Simulation summary

## FeCoPtNi in #47, uniaxially strained by +0.75% along [010]
MACE-MPA-0 (machine-learned potential) results
energy relative to the unstrained cell: 0.349 meV/atom
uniaxial stress, positive in tension: 1.172 GPa

## orthorhombic BaTiO3, uniaxially strained by -0.8% along [100]
PET-MAD-S 1.6 (machine-learned potential) results
energy relative to the unstrained cell: 0.532 meV/atom
uniaxial stress, positive in tension: -1.630 GPa

## MoSSe, nanosheet, +1% in-plane uniaxial strain perpendicular to the shortest lattice vector
Stillinger-Weber (force field) results
energy relative to the unstrained cell: 0.887 meV/atom
uniaxial stress, positive in tension: 0.951 N/m

## GeSi13 in #8, ε_biax = -3% in the (001) plane
DFT (PBEsol) results
energy relative to the unstrained cell: 22.15 meV/atom
mean in-plane stress, positive in tension: -5.995 GPa

## LaY3O6 in #146, ε_biax = -1.5% in the (0001) plane
DFT (PBEsol) results
energy relative to the unstrained cell: 6.281 meV/atom
mean in-plane stress, positive in tension: -4.354 GPa

## rhombohedral CdTiO3, ε_biax = -1% in the (0001) plane
DFT-LDA results
energy relative to the unstrained cell: 2.588 meV/atom
mean in-plane stress, positive in tension: -3.647 GPa

## Hf2V2Si3Ge in #6, (001)-plane biaxial strain: +2.4%, cell clamped out of plane
r2SCAN meta-GGA results
remark: doubtful
energy relative to the unstrained cell: 19.79 meV/atom

## In3AsSb2 in #119, ε_biax = +2.25% in the (001) plane
PET-MAD-S 1.6 (machine-learned potential) results
energy relative to the unstrained cell: 6.256 meV/atom
mean in-plane stress, positive in tension: 1.356 GPa

## SnGe in #22, (100)-plane biaxial strain: -3.6%, cell clamped out of plane
GFN1-xTB (tight binding) results
energy relative to the unstrained cell: 44.07 meV/atom
mean in-plane stress, positive in tension: -10.71 GPa

## R-Nb2O5, +1.5% uniaxial deformation along [010], cell otherwise fixed
DFT (PBE) results
energy relative to the unstrained cell: 2.852 meV/atom
uniaxial stress, positive in tension: 4.162 GPa

## WMoGe2Si2 in #38, ε_biax = +1% in the (001) plane
PET-MAD-S 1.6 (machine-learned potential) results
energy relative to the unstrained cell: 3.663 meV/atom
mean in-plane stress, positive in tension: 4.119 GPa

## Ag3CuNi2Sn2 in #6, uniaxially strained by +2% along [001]
DFT (PBEsol) results
energy relative to the unstrained cell: 1.824 meV/atom
uniaxial stress, positive in tension: 1.894 GPa

## Si3GeSn2 in #44, uniaxially strained by -1.5% along [010]
GFN1-xTB (tight binding) results
energy relative to the unstrained cell: 1.385 meV/atom
uniaxial stress, positive in tension: -1.129 GPa

## Li2HfWO6 in #146, uniaxially strained by -3% along [0001]
DFT (PBE) results
energy relative to the unstrained cell: 6.358 meV/atom
uniaxial stress, positive in tension: -6.025 GPa

## WSSe, nanosheet, ε_biax = +2.4% in plane
PET-OMAD-S (machine-learned potential) results
energy relative to the unstrained cell: 17.95 meV/atom
mean in-plane stress, positive in tension: 3.760 N/m

## W3MoO12 in Pmm2, +3% uniaxial strain along [010], other dimensions held
r2SCAN meta-GGA results
energy relative to the unstrained cell: 13.04 meV/atom
uniaxial stress, positive in tension: 9.847 GPa